Computed values

At the LAK level, CsCl-type PdMg (Pm-3m) shows an electronic density of states near the Fermi level (within about 0.4 eV) of 0.377 states/eV per atom.

At the r2SCAN-L level, P on the C site in W2C (Pbcn) (dopant: P, 25%) shows an electronic density of states near the Fermi level (within about 0.4 eV) of 0.509 states/eV per atom.

According to r2SCAN+SOC, Zr4IrPt7Ag4 (C2) (long dopant–dopant distance) has an electronic density of states near the Fermi level (within about 0.4 eV) of 0.370 states/eV per atom.

At the HSE12s level, Lu on the Sc site in BaScAu (P4/nmm) (1-in-8 replacement) shows an electronic density of states near the Fermi level (within about 0.4 eV) of 1.144 states/eV per atom.